wolframite TaInO$_{4}$ by HSE06 (remark: doubtful: it includes the strain energy of another functional's geometry) -> formation energy per atom -2.48 eV atom⁻¹
Ni6Ga2Cd in C2/m by PBEsol -> formation energy per atom -0.12 eV atom⁻¹